Computed values

Task: estimate the HSE06 result for an interstitial Ta atom (Ta_i) in α-aluminium oxide [R-3c] (total magnetization (μB): 1 for q = +2, 2 for q = +1) (remark: one charge is never the lowest (negative U)).
Answer: (+2/+1) thermodynamic transition level above the valence band edge 5.22 eV and (+2/+1) thermodynamic transition level below the conduction band edge 2.90 eV

Task: estimate the r2SCAN result for a pair made of substitutional W on the Hf site and substitutional Si on the Hf site (W_Hf–Si_Hf) in m-hafnium dioxide (total magnetization (μB): 1 for q = +3, 0 for q = +2) (remark: the same atoms are lower as another defect; one charge would lose its carrier to a band; the host itself traps this carrier about as well; this method missed its lab check).
Answer: (+3/+2) thermodynamic transition level above the valence band edge -0.37 eV and (+3/+2) thermodynamic transition level below the conduction band edge 4.96 eV

Q: What does r2SCAN give for a pair made of substitutional Ti on the Si site and substitutional Mg on the Si site (Ti_Si–Mg_Si) in 4H-carborundum (on two quasi-cubic Si lattice sites, total spin moment 1 μB in the -1 charge state and 0 μB in the -2 charge state) (remark: this method missed its lab check)?
A: The (−1/−2) thermodynamic transition level above the valence band edge is 0.83 eV and the (−1/−2) thermodynamic transition level below the conduction band edge is 1.78 eV.

Q: What does HISS give for a pair made of substitutional In on the Ga site and substitutional Fe on the Ga site (In_Ga–Fe_Ga) in GaN (gallium(III) nitride) (total magnetic moment 5 μB for q = 0 and 4 μB for q = -1, metastable configuration at q = -1) (remark: this method missed its lab check)?
A: The (0/−1) thermodynamic transition level above the valence band edge is 2.79 eV and the (0/−1) thermodynamic transition level below the conduction band edge is 1.27 eV.

Q: What does r2SCAN give for a Hf monovacancy (V_Hf) in HfZrO4 (hafnium zirconate) [Pc] (total magnetization (μB): 1 for q = -3, 0 for q = -4) (remark: one charge is never the lowest (negative U); this method missed its lab check)?
A: The (−3/−4) thermodynamic transition level above the valence band edge is 0.99 eV and the (−3/−4) thermodynamic transition level below the conduction band edge is 3.48 eV.